DFT results

Crystal & Symmetry & System & Functional & Remark & Result \\
\hline
hexagonal AlCu₃Ti₂ & P6₃/mmc & - & MACE-MPA-0 (machine-learned potential) & - & mean atomic volume 14.2 Å³/atom \\
cubic KSbO₃ & Fd3̄m & - & DFT-r2SCAN & - & lattice constant a 10.49 Å \\
hexagonal Cu₂NiCo & P6̄m2 & - & DFT-r2SCAN & - & lattice constant a 2.475 Å; c-axis lattice parameter 16.70 Å \\
double perovskite WCuSr₂O₆ & - & (100) surface plane, slab thickness = 5.4 Å & DFT-PBEsol & - & electron work function 5.08 eV \\
Nb2Co3Sn & P63/mmc & (10-10) surface, 4.3 Å film & DFT-r2SCAN & - & theoretical band gap 0.00 eV \\
tetragonal AlRh₂Ti & I4/mmm & neutral Ti-on-Al antisite, relative to the pure elements, supercell of 32 atoms & DFT-r2SCAN & - & E_f 1.36 eV \\
1T-TiS2 & P-3m1 & Fe substituting for Ti, 1 in 9 & DFT (LDA) & doubtful: the moment doesn't fit the electron count, so bands are partly filled on this k-mesh & total magnetic moment per cell 1.673 Bohr magnetons; largest local magnetic moment (spin contribution) 1.566 Bohr magnetons \\
Pd₄InSb₃ & - & (010)-oriented film, around 11 Å in thickness, indices relative to the ordered structure's axes, outermost Sb exchanged for P & HISS+SOC & - & near-Fermi-level density of states (DOS, window half-width ≈ 0.2 eV) 0.291 states/eV per atom \\